DFT results

According to HSEsol, Ta₂Nb₂AsBi₃ (Pmm2, orthorhombic) has an electronic DOS in a window of about ±0.2 eV centered on the Fermi energy of 0.202 states/eV per atom.